* tetragonal ordered Sr0.5Ca0.5NbO3 (P4mm): r2SCAN average DOS within approximately ±0.4 eV of the Fermi level 0.251 states/eV per atom
* TiPtSe3Te, sheet: PBEsol (remark: doubtful) average DOS within approximately ±0.4 eV of the Fermi level 0.241 states/eV per atom
* monoclinic ordered TiTa0.5Nb0.5VN3 (C2): rSCAN average DOS within approximately ±0.4 eV of the Fermi level 0.533 states/eV per atom
* Sn7Ge (P-43m): PBE average DOS within approximately ±0.4 eV of the Fermi level 0.119 states/eV per atom, Hill shear modulus 21.41 GPa, Hill-averaged Young's modulus 54.02 GPa, mixing energy relative to Ge and Sn in the Fd-3m structure 20.75 meV/atom, Hill-averaged Poisson ratio 0.262, HV (empirical estimate) 3.233 GPa
* rhombohedral NbSiC2 (R3m), substitutional In on the Si site (InSi), site fraction 1/7: PBE average DOS within approximately ±0.4 eV of the Fermi level 0.365 states/eV per atom
* LaRu3GeSi (P-6c2): r2SCAN average DOS within approximately ±0.4 eV of the Fermi level 0.753 states/eV per atom
* body-centered cubic Li, neutral Li vacancy (VLi), supercell of 54 atoms: PBEsol average DOS within approximately ±0.4 eV of the Fermi level 0.487 states/eV per atom
* orthorhombic TaRe (Cmmm): PBEsol average DOS within approximately ±0.4 eV of the Fermi level 0.520 states/eV per atom
* cubic Li2RhGa (F-43m), substitutional Au on the Rh site (AuRh), site fraction 1/8: PBE average DOS within approximately ±0.4 eV of the Fermi level 0.350 states/eV per atom
* Pb3C2Ge (P3m1): PBEsol+D3(BJ) average DOS within approximately ±0.4 eV of the Fermi level 0.256 states/eV per atom
* orthorhombic Pb3CdSn2Se6 (Cmmm): PBEsol average DOS within approximately ±0.4 eV of the Fermi level 0.080 states/eV per atom
* trigonal Zr3TaAl2C2 (P3m1): PBEsol average DOS within approximately ±0.4 eV of the Fermi level 0.376 states/eV per atom
* orthorhombic Ag3In4 (Amm2), substitutional Cd on the In site (CdIn) (11-fold site), doped with 25% cadmium: r2SCAN (remark: doubtful) average DOS within approximately ±0.4 eV of the Fermi level 0.274 states/eV per atom
* Ag3Cu3Sn2 (Pmm2), Pd substituting for Ag (site 2 of 2), under -0.75% of biaxial strain in the (100) plane (on the ordered crystal's own axes), 1 in 12: LDA average DOS within approximately ±0.4 eV of the Fermi level 0.263 states/eV per atom
* ScFeGe (P31m), Ru substituting for Fe, 1 in 9: r2SCAN average DOS within approximately ±0.4 eV of the Fermi level 0.545 states/eV per atom, spin polarization P close to the Fermi level -30.85 %, total magnetization of the cell 20.6 μ_B, maximum spin magnetic moment on a single atom 2.921 μ_B
* cubic Mo6PtAl (Pm-3), neutral Pt vacancy defect (VPt), supercell of 32 atoms: PBEsol average DOS within approximately ±0.4 eV of the Fermi level 0.746 states/eV per atom